Computed values

Formula; Symmetry; Method; E_form [eV per atom]
ordered Mg0.125Zn0.875Sn2O5; No. 42; r²SCANh; -1.77
Sr2GaSnN; No. 11; r²SCAN+rVV10; -0.73
perovskite ScVO3; -; r²SCAN; -3.21
ordered BeSnAs1.5P0.5; No. 5; r²SCANh; -0.27